C diffusion along the Σ5(210)[001] symmetric tilt GB in bcc Mo was studied in GGA-PBEsol (remark: the same calculation in r2SCAN missed its lab check), where its E_seg relative to the most stable bulk Mo site (negative = bound) equals -2.34 eV.